Crystal & Case & Method & Remark & Net spin on the atom (in its Voronoi cell) [electrons] & Net p spin on the atom (in its PAW sphere) [electrons] & Net d spin on the atom (in its PAW sphere) [electrons] \\
\hline
m-hafnium oxide & aluminum–tantalum complex (Al_Hf–Ta_Hf), charge +1, spin 1/2, about C1 symmetry, nucleus: Hf with 7 O at 2.03 to 2.31 Å, 2.31 Å from the atom with the most spin & HSE06 & a lower, rearranged state exists & -0.009 & -0.001 & -0.008 \\